compound & system & method & remark & BE(In 3d5/2) relative to E$_{vac}$ of the surface prior to adsorption (single-line experimental calibration) [eV] \\
\hline
bixbyite In$_{2}$O$_{3}$ exposing an adsorbate-free (111) plane & surface In atom (bonded to 5 O, and to F of the adsorbate; 1.2 Å below the adsorbate-free surface's top heavy atom; one of 2 alike) beside reacted WF6 (split into F5W (on In and O) and F (on In)), at a coverage of 0.56/nm² & HSE06 ΔSCF on r2SCAN+rVV10 geometries & its lab check passed, but had no case like this; its calibration, in a metal, may not carry over; other products may be lower & 449.61 \\